Computed values

methylated a-SiO2 (SiOCH model) with 2.8 Si-CH3 and 1.4 OH per nm², bis(ethylcyclopentadienyl)ruthenium adsorbed on a full inhibitor layer of butyltrihydroxysilane (bound by Si(nBu)(OH)3 → SiC4H11O3* + H*; 2.8 per nm²), less one molecule per cell,, 1.45 nm² cell, gas at 10 Pa by transition-state theory on r²SCAN+rVV10 (remark: not checked against measurements; one patch of a glass that a learned potential made; the slab may have a lower form; with estimated vibrations) -> log10 of the equilibrium fractional coverage by the intact molecule, ignoring reactions (250 °C) -6.5
clean Ru(0001) surface, dicarbonyl(cyclopentadienyl)(ethyl)ruthenium adsorbed on a full inhibitor layer of bis(dimethylamino)dimethylsilane (bound by SiMe2(NMe2)2 → SiC6H17N2* + ½ H2; 1.9 per nm²), less one molecule per cell,, 1.57 nm² cell, gas at 10 Pa by transition-state theory on r²SCAN+rVV10 (remark: not checked against measurements; with estimated vibrations) -> log10 of the equilibrium fractional coverage by the intact molecule, ignoring reactions (250 °C) 0.0